[GGA-PBEsol] InGaS2Se in Cm (remark: doubtful: the gap is so narrow that the bands may be inverted): directionally averaged hole effective mass (harmonic mean) = 0.837 m_0